| compound | symmetry | functional | result |
|---|---|---|---|
| LaIrAl | Pnma | r²SCAN | reflectivity at 450 nm 53 %; reflectivity at 550 nm 51 %; reflectivity at 633 nm 49 %; reflectivity at 650 nm 49 % |
| CoPt5Zn4 | P4/mmm | r²SCAN | reflectivity at 450 nm 54 %; reflectivity at 550 nm 58 %; reflectivity at 633 nm 61 %; reflectivity at 650 nm 61 % |
| NiMnTe | F-43m | r²SCAN | shear modulus μ 49.0 GPa; tensile modulus 127 GPa; Poisson's ratio 0.30; theoretical density 7.45 g/cm3; bulk modulus B 104 GPa; Ranganathan–Ostoja-Starzewski anisotropy index 0.04 |
| BaSr2GaO4F | I4/mcm | r²SCAN | C11 158 GPa; C12 57.7 GPa; C13 60.4 GPa; C33 197 GPa; C44 63.8 GPa; C66 54.2 GPa |
| MnPdCu6 | P-6m2 | r²SCAN | shear modulus μ 45.0 GPa; tensile modulus 123 GPa; Poisson's ratio 0.37; theoretical density 9.10 g/cm3; bulk modulus B 153 GPa; Ranganathan–Ostoja-Starzewski anisotropy index 0.51 |
| Na2LiSb | P63/mmc | r2SCAN+rVV10 | energy above the convex hull 0.0 meV per atom; cohesive energy 2.30 eV atom⁻¹; theoretical density 2.85 g/cm3; DFT+SOC formation energy -0.627 eV atom⁻¹ |
| SrAuF6 | C2/m | r²SCAN | energy above the convex hull 39 meV per atom; cohesive energy 3.57 eV atom⁻¹; theoretical density 5.81 g/cm3; DFT+SOC formation energy -2.286 eV atom⁻¹ |
| La2Ir3CuSi4 | P-4m2 | r²SCAN | mean atoms-in-molecules (AIM) charge on La 1.60 e; mean atoms-in-molecules (AIM) charge on Ir -1.84 e; mean atoms-in-molecules (AIM) charge on Cu -0.11 e; mean atoms-in-molecules (AIM) charge on Si 0.61 e |
| Ba3SiAs4 | Pnma | r2SCAN+rVV10 shifted to the HSE06 gap | computed absorption onset relative to the band gap 0.10 eV; direct optical absorption onset E_onset at 10 μm⁻¹ 1.82 eV; α_dir(589 nm) 38 per μm; ideal solar cell efficiency for a 0.5 μm thick absorber with direct absorption only 26.1 % |
| Ba2Fe2Ti4O13 | C2/m | r2SCAN+U | electron effective mass along b 10 m₀; electron effective mass m* along a direction tilted 2° from the reciprocal axis a* 39 m₀ |
| Hf6MnAs2 | P-62m | r²SCAN | B_0 131 GPa |
| C13H9N3O2 | P21 | r²SCAN | r2SCAN band gap without spin-orbit coupling 1.93 eV |